MgZrCo [Cmcm] by vdW-DF-cx -> electronic DOS in a window of about ±0.2 eV centered on the Fermi energy 0.723 states/eV per atom
(001) AgCu₃In surface [P-1], 6.1 Å film by r²SCAN (remark: doubtful) -> electronic DOS in a window of about ±0.2 eV centered on the Fermi energy 0.366 states/eV per atom